PBEsol ΔSCF on r²SCAN+rVV10 geometries run on hydroxylated wurtzite ZnO(0001), with 5.6 bridging OH per nm², surface Zn atom (bonded to 4 O, and to Cl of the adsorbate; 1.0 Å below the adsorbate-free surface's top heavy atom) beside intact adsorbed BCl3, coverage 0.92 per nm² (remark: its lab check passed, but had no case like this; the slab has an unscreened polarization field; the slab's own field lowers the top's lines by roughly 0.2 eV against the substrate's; at best metastable, as a reacted form is lower; a bond of the surface opens) finished: ΔEB(Zn 2p3/2) relative to the substrate line = -0.04 eV